First-principles data

* the reaction acac* + NH3* → Hacac* + NH2* on Ru(10-11), Hacac: acetylacetone (enol), acac: acetylacetonate: optB88-vdW//rev-vdW-DF2 (remark: the same calculation in rev-vdW-DF2 missed its lab check) ΔE‡ from the separately adsorbed reactants 1.10 eV
* surface step N2H4* + O* → NH2NH* + OH* on the (321) face of molybdenum: rev-vdW-DF2 (remark: this method missed its lab check; the barrier may be too low, as DFT didn't follow the whole path) ΔE‡ from the separately adsorbed reactants 0.42 eV